DFT results

According to r2SCAN+rVV10, Ga₂Ge₂O₇ (P2₁/c, monoclinic) has a density ρ of 5.05 g/cm³, an energy relative to the most stable decomposition products of 88 meV atom⁻¹ and a cohesive energy of the solid of 4.99 eV per atom. According to r2SCAN, YZnPO (P4/nmm) has a lattice contribution to the thermal conductivity along a at 300 K (Boltzmann transport, r2SCAN functional) of 9.65 W/(m K), a component of the lattice thermal conductivity tensor along b at 300 K (DFT-r2SCAN, BTE) of 9.65 W/(m K), a lattice thermal conductivity κ_L in the c direction at 300 K from the phonon BTE with the r2SCAN functional of 4.19 W/(m K), a phonon mean free path at which the normalized cumulative κ_L reaches 0.5 (BTE with r2SCAN, T = 300 K) of 20.8 nm, an average LTC at 300 K excluding isotope scattering, from r2SCAN Boltzmann transport calculations of 7.94 W/(m K) and a Γ_4ph/Γ_total of heat-carrying phonons at 300 K (r2SCAN, BTE) of 8.4 %. At the Meep, on r2SCAN with the gap of HSE06 level, TiTaSbO₆ (P1̄, triclinic) shows a metalens zone efficiency at 365 nm of 89.7 %. According to DD-RSH-CAM with spin-orbit coupling, alpha-SrSiO₃ (C2/c, monoclinic) has a calculated DD-RSH-CAM minimum direct gap minus fundamental gap of 0.06 eV. According to r2SCAN+U+rVV10, the (11-23) surface of TlMn2Cl6 (P-31m) (remark: may be polar) has an E_surf of 0.30 J/m². According to HSE06, Sr₂PBr (R3̄m, rhombohedral) has a calculated electronic band gap of 2.22 eV. At the PBEsol+U+V (U and V by linear response) level, Ba₂Cu₇(AsO₄)₆ (P1̄, triclinic) (element: Cu) shows a highest PBEsol+U+V on-site magnetic moment of 0.76 μ_B. According to r2SCAN with spin-orbit coupling, Cd2SnSiAs4 (I-4) has a r2SCAN overall share of valence-band-edge spins along a single axis of 50 %, a r2SCAN spin splitting at the conduction band minimum of 0.000 meV, a coefficient of the k-linear term in the conduction-band-edge spin splitting calculated with r2SCAN of 0.03 eV Å, a relative weight of the Rashba component in the r2SCAN conduction-band-edge spin texture of 0.00 % and a ΔE_valley (VBM, r2SCAN) of 0.000 meV. According to linear response in r2SCAN, Ti₂NbAl (Cmcm, orthorhombic) has an electron-phonon interaction constant λ of 0.47. At the r2SCAN+rVV10 level, Bi2Te3 (R-3m) shows a lattice contribution to the thermal conductivity along a at 300 K (Boltzmann transport, r2SCAN functional) of 2.20 W/(m K), a component of the lattice thermal conductivity tensor along b at 300 K (DFT-r2SCAN, BTE) of 2.20 W/(m K), a lattice thermal conductivity κ_L in the c direction at 300 K from the phonon BTE with the r2SCAN functional of 0.75 W/(m K), a phonon mean free path at which the normalized cumulative κ_L reaches 0.5 (BTE with r2SCAN, T = 300 K) of 23.5 nm, an average LTC at 300 K excluding isotope scattering, from r2SCAN Boltzmann transport calculations of 1.72 W/(m K) and a Γ_4ph/Γ_total of heat-carrying phonons at 300 K (r2SCAN, BTE) of 9.0 %. As measured, it has a thermal conductivity of 1.5 W/(m K) (rhombohedral, in the basal plane, approximate value) and a thermal conductivity of 0.007 W/(cm K) (along c, 298 K). At the r2SCAN+rVV10 level, Y₂Ir₂Sn (P4/mbm, tetragonal) shows an enthalpy of formation of -0.75 eV per atom. At the Boltzmann equation in r2SCAN level, MnVO₃-II shows a wave-like tunneling fraction of the lattice thermal conductivity at 300 K from the Boltzmann transport equation with r2SCAN of 20.80 % and a mean relative phonon linewidth at 300 K (BTE, r2SCAN) of 3.46 %. At the r2SCAN+U with independent particles and r2SCAN+U's gap, at long wavelengths level, K₃V₃O₈ (P3̄m1, trigonal) (gap: own, wavelength: 589, thickness: 500) shows a n(0) (IPA) of 2.116 and a zero-frequency birefringence at the independent-particle level of 0.010. At the r2SCAN+U level, MnAsO4·H2O (C2/c) shows a bulk modulus of 63 GPa. According to r2SCAN, Ta₃Te₄ (P6₃/m, hexagonal) has a 300 K resistivity of 8-nm-wide square nanowires calculated with the r²SCAN functional of 102.6 μΩ cm. According to r2SCAN, Li₄IrO₅(1 1 0) (I4/m, tetragonal) has an E_surf of 0.60 J/m². According to r2SCAN+U with independent particles and HSE06's gap, Mn₅O₈ (C2/m, monoclinic) (gap: HSE06, wavelength: 589, thickness: 50) has a variation of the optical absorption onset with polarisation of 0.32 eV, an optical absorption coefficient α at 589 nm of 0.00 per μm, a photovoltaic efficiency limit for an absorber thickness of 50 nm of 6.0 % and an IPA optical dielectric constant of 6.08. According to r2SCAN, SnMoO4 (I41md) has a spectral width of the hyperbolic region of 0.00 eV, a CIELAB chroma C*_ab of 10, a CIE 1976 lightness (L*) of 42, an a* of -3, a color coordinate b* of -9 and a solar absorptance α_s (flat surface) of 81 %. At the a fit to the RPA's screening (on r2SCAN's bands) level, Ag2ZnGeS4 (Pmn21) shows a screening parameter μ of 1.27 Å⁻¹. According to r2SCAN+rVV10, La₃InTe₆ (P2₁2₁2, orthorhombic) has a CB to CB+1 separation ΔE at the CBM k-point of 0.14 eV, a smallest energy separation to the next band among states near the valence band maximum of 0.00 eV, a smallest principal effective mass of holes of 0.55 m₀, a highest hole effective mass in any crystal direction of 1.76 m₀, an energy separation between the VBM and the opposite-spin valence band edge of 0.00 eV and a splitting between the top two valence bands at the VBM of 0.01 eV. At the r2SCAN with independent particles and HSE06's gap level, Y3GaS6 (Cmc21) shows a V_d of 14.9, a variation of the optical absorption onset with polarisation of 0.14 eV, an IPA optical dielectric constant of 5.85, a photovoltaic efficiency limit for an absorber thickness of 500 nm of 2.3 % and an optical absorption coefficient α at 589 nm of 0.00 per μm. According to the Boltzmann equation for a metal (r2SCAN, scaled by Ziman's formula, with PBEsol's spin-orbit correction), RuSn₂ (I4/mcm, tetragonal) has a ρ_ph(77 K) from Ziman's formula (r2SCAN, with any SOC correction) of 4.35 μΩ cm. At the r2SCAN+U level, Ni₂Mn₃O₈ (C2/m, monoclinic) shows a MFP above which phonons contribute half of κ_L at 300 K from the Boltzmann transport equation with r²SCAN+U of 115.2 nm and a four-phonon scattering fraction for heat-carrying modes at 300 K from the Boltzmann transport equation with r2SCAN+U of 3.0 %. According to Kwant, on bands from HSE06 with spin-orbit coupling, RbZn4P3 (R-3m) (donors: 5, acceptors: 5, bias: 0.3) (remark: or more, for an indirect gap, without phonons) has a zero-bias tunnelling resistance-area product R_0A of 5 log₁₀ of Ω cm².